Computed values

Li2PdI6, Mg_Li in a sheet, 1 of 8 replaced by r2SCAN meta-GGA => total magnetic moment per cell 1 μB, max. atomic spin moment m_s 0.137 μB
magnesium metasilicate post-perovskite, Co_Mg, 1 of 6 replaced by PBEsol+U => total magnetic moment per cell 3 μB, max. atomic spin moment m_s 2.606 μB
trigonal La3Y2LuO9 in P3m1, N_O (next to 2 La, 1 Lu and 1 Y), 3.7% N substitution by r2SCAN meta-GGA => total magnetic moment per cell 1 μB, max. atomic spin moment m_s 0.752 μB
monoclinic SnSi2N4 in Pm, Sb_Si (site 3 of 4), 1 of 8 replaced by GGA-PBEsol => total magnetic moment per cell 0.976 μB, max. atomic spin moment m_s 0.287 μB
ordered inverse spinel zinc orthotitanate, Sn_Zn (6-fold site), 1 of 8 replaced by vdW-DF2 => total magnetic moment per cell 0.001 μB, max. atomic spin moment m_s 0.003 μB
orthorhombic LiVF4 in Cmmm, neutral Vac_V, 24 atoms per supercell by HSE06 hybrid DFT => total magnetic moment per cell 3 μB, max. atomic spin moment m_s 1.019 μB
delafossite CuInO2 in R-3m, Ru substituting for In, 1 in 7 by GGA-PBEsol => total magnetic moment per cell 1.074 μB, max. atomic spin moment m_s 0.839 μB
A-site-ordered perovskite YMn3Al4O12, Pb_Mn, 1 of 6 replaced by GGA-PBEsol (remark: not the ground state; doubtful) => total magnetic moment per cell 19 μB
RbLiAg2Br4 in I222, Cd substituting for Ag, 1 in 8 by BLYP (remark: doubtful: the moment doesn't fit the electron count, so bands are partly filled on this k-mesh) => total magnetic moment per cell 0.769 μB, max. atomic spin moment m_s 0.271 μB
triclinic NbSe2ICl in P-1, S_Cl, 1 of 6 replaced by SCAN+rVV10 => total magnetic moment per cell 1 μB, max. atomic spin moment m_s 0.539 μB
rhombohedral RbYIn2Cl6 in R3, neutral V_Cl (site 1 of 2), 30 atoms per supercell by r2SCAN meta-GGA => total magnetic moment per cell 1 μB, max. atomic spin moment m_s 0.149 μB
orthorhombic CaInClBr2 in Cmcm, neutral V_Cl, 30 atoms per supercell by r2SCAN meta-GGA => total magnetic moment per cell 1 μB, max. atomic spin moment m_s 0.153 μB